Q: What does r2SCAN+rVV10 give for α-MoO3(010) (initially bare) at a coverage of 5.4 HF/nm² (1.29 nm² surface cell) (remark: a rebuilt layer, which a real surface needn't reach; from a provisional projection; the slab may be too thin)?
A: The mean ICOHP in the starting surface of the oxygen–molybdenum back bonds that remain intact, surface O subsequently bonded to 1 added H is -7.19 eV and the bond-averaged ICOHP for intact back bonds from surface O with 1 added H to neighboring Mo, after modification is -6.03 eV.

Q: What does r2SCAN+rVV10 give for initially bare Mo(110), after adsorbing 1.2 Cl per nm² (0.84 nm² cell) (remark: from a provisional projection)?
A: The ⟨ICOHP⟩ of intact Mo–Mo back bonds, before modification, surface Mo sites taking up 1 added Cl is -2.27 eV and the mean ICOHP of the intact Mo–Mo back bonds after modification, for surface Mo bonded to 1 added Cl is -2.12 eV.